* SiC [P63mc], Si on C's site at the C core of the Frank partial of vacancy type, 4H polytype, Burgers vector 1/4[0001], line along ⟨11-20⟩, fault plane (0001), lowest core structure found, one defect per 12.3 Å of line: r2SCAN meta-GGA (remark: not checked against measurements) Fermi level above the bulk VBM at which the defect at the core changes between charge states +1 and 0 0.88 eV, charge transition level ε(+1/0) in the bulk, relative to the VBM 0.07 eV
* Si [Fd-3m], Mn on Si's site at the Frank partial of interstitial type, Burgers vector 1/3⟨111⟩, line along ⟨110⟩, fault plane (111), core structure: 5/7 ring, with every atom fourfold, one defect per 15.4 Å of line: r2SCAN meta-GGA (remark: not checked against measurements) Fermi level above the bulk VBM at which the defect at the core changes between charge states 0 and -1 0.35 eV, charge transition level ε(+1/0) in the bulk, relative to the VBM 0.17 eV, charge transition level ε(0/-1) in the bulk, relative to the VBM 0.51 eV